Calculated properties

At the r²SCAN+D3(BJ) level, MgSiO3 in P2_1/m shows a formation energy per atom of -3.04 eV per atom. In the lab, MgSiO3 (enstatite, Pbca) shows a formation enthalpy of -1545.6 kJ/mol (298 K, assessed for consistency with phase equilibria).